Computed values

Compound; Space group; Case; expt.; Functional; Calculated smallest direct gap [eV]
Cu4SiCO6; C2, No. 5; -; -; HSE03; 2.816
monoclinic Ga2O3; -; applied [001]–[010] shear of +3.38%; unstrained Ga2O3 (β, C2/m): smallest direct gap 4.9 eV (ARPES); HSE06@PBE; 4.031